DFT results

crystal  space group  case  method  result  experimental value
rhombohedral Zn6MgSe7  R3m, rhombohedral  -  GGA-PBE  CBM effective mass 0.10 m₀  -
hexagonal NiCoMo2P2  P-62m, hexagonal  -1% biaxial strain in the (0001) plane  GGA-PBE  DOS near E_F (about ±0.4 eV) 0.591 states/eV per atom; E_strained − E_unstrained 3.592 meV per atom; direction-averaged in-plane stress σ_ip (positive for tension) -4.638 GPa  -
orthorhombic ZnCd2SeTe2  Imm2, orthorhombic  +1% biaxial strain in the (100) plane  LDA  volume per atom 29.7 Å³/atom  -
rhombohedral PZT 50/50  R3m, rhombohedral  -  GGA-PBEsol  ε_s 140.4  PbZr0.5Ti0.5O3 (alloy): static permittivity 1800